{"compound": "Al1 O4 Pt1", "space_group": "I4₁md, no. 109", "method": "HSE06", "calculated direct band gap [eV]": 0.44}
{"compound": "In1 Te3 Y1 Zn1", "space_group": "Pnma, no. 62", "method": "r²SCAN+rVV10", "calculated direct band gap [eV]": 1.30, "calculated band-gap energy (incl. SOC) [eV]": 1.11}
{"compound": "CuSnVS4", "space_group": "Imma", "method": "HSE06", "calculated direct band gap [eV]": 0.74}
{"compound": "monoclinic Sm₂SiO₄Te", "method": "r2SCAN", "remark": "4f levels left out", "calculated direct band gap [eV]": 2.07, "calculated band-gap energy (incl. SOC) [eV]": 1.94, "calculated smallest same-k valence-to-conduction gap with SOC [eV]": 1.94}
{"compound": "B2 Li4 O6 V1", "space_group": "Pnnm, no. 58", "method": "HSE06", "calculated direct band gap [eV]": 4.10}
{"compound": "Li(XeF2)3(AsF6)", "space_group": "P21", "method": "HSE06", "calculated direct band gap [eV]": 4.96, "calculated band-gap energy (incl. SOC) [eV]": 4.70, "calculated smallest same-k valence-to-conduction gap with SOC [eV]": 4.70}
{"compound": "SrYNiTe3", "space_group": "C2/m", "method": "HSE06", "calculated direct band gap [eV]": 0.99}
{"compound": "As2 Cd1 Ge1 Rb1", "space_group": "P-1, no. 2", "method": "HSE06", "calculated direct band gap [eV]": 1.44, "calculated band-gap energy (incl. SOC) [eV]": 1.34}
{"compound": "Ba1 Br6 Cs2 Mn1", "space_group": "Fm-3m, no. 225", "method": "HSE06", "calculated direct band gap [eV]": 5.05}
{"compound": "F6 Li2 Sn1 Zn1", "space_group": "R3, no. 146", "method": "HSE06", "calculated direct band gap [eV]": 5.01, "calculated band-gap energy (incl. SOC) [eV]": 4.54, "calculated smallest same-k valence-to-conduction gap with SOC [eV]": 4.99}
{"compound": "Br4 Cl2 Np1", "space_group": "P-1, no. 2", "method": "HSE06", "calculated direct band gap [eV]": 1.76}
{"compound": "Ag1 Cd1 Rb1 Te2", "space_group": "I-4m2, no. 119", "method": "HSE06", "calculated direct band gap [eV]": 1.80, "calculated band-gap energy (incl. SOC) [eV]": 1.49, "calculated smallest same-k valence-to-conduction gap with SOC [eV]": 1.55}
{"compound": "NaTl4Br5", "space_group": "Immm", "method": "HSE06", "calculated direct band gap [eV]": 3.01, "calculated band-gap energy (incl. SOC) [eV]": 2.50, "calculated smallest same-k valence-to-conduction gap with SOC [eV]": 2.78}
{"compound": "Cl6 Cs3 Rb2 Tl1", "space_group": "C2/m, no. 12", "method": "HSE06", "calculated direct band gap [eV]": 5.20, "calculated band-gap energy (incl. SOC) [eV]": 4.81, "calculated smallest same-k valence-to-conduction gap with SOC [eV]": 4.93}
{"compound": "Cu3 Na1 O2", "space_group": "Ibam, no. 72", "method": "HSE06", "calculated direct band gap [eV]": 2.31, "calculated band-gap energy (incl. SOC) [eV]": 2.28}
{"compound": "F5 Li1 U1", "space_group": "I4₁/a, no. 88", "method": "HSE06", "calculated direct band gap [eV]": 3.34}
{"compound": "Fe2 Mn3 O8", "space_group": "C2/m, no. 12", "method": "HSE06", "calculated direct band gap [eV]": 1.11}
{"compound": "At1 Np1 O1", "space_group": "P4/nmm, no. 129", "method": "HSE06", "calculated direct band gap [eV]": 2.81}
{"compound": "Cr1 F5 Sr1", "space_group": "P2₁2₁2₁, no. 19", "method": "HSE06", "calculated direct band gap [eV]": 5.83}
{"compound": "ZnCoTi(PO4)3", "space_group": "R3c", "method": "HSE06", "calculated direct band gap [eV]": 3.07}
{"compound": "Li5 O4 V1", "space_group": "P-1, no. 2", "method": "r²SCAN+U", "calculated direct band gap [eV]": 1.73}
{"compound": "Cl4 Cr1 Na1", "space_group": "C2/c, no. 15", "method": "HSE06", "calculated direct band gap [eV]": 3.75}
{"compound": "VO(PO4)", "space_group": "C2/c", "method": "HSE06", "calculated direct band gap [eV]": 2.39, "calculated band-gap energy (incl. SOC) [eV]": 2.36}
{"compound": "As2 Li2 Mg1 Zn1", "space_group": "P-4m2, no. 115", "method": "HSE06", "calculated direct band gap [eV]": 1.80, "calculated band-gap energy (incl. SOC) [eV]": 1.72}